First-principles data

1. BeB2 (Cmcm): r2SCAN formation energy -0.11 eV per atom; vs measured: BeB2 (phase not stated): formation enthalpy = -15.5 kcal/mol (298 K)
2. YRu2O6 (Pbcn): r2SCAN formation energy -1.91 eV per atom
3. La3As4 (Fdd2): r²SCAN+rVV10 formation energy -1.45 eV per atom
4. ErY3Cu4Ge4 (P-3m1): r²SCAN+rVV10 formation energy -0.76 eV per atom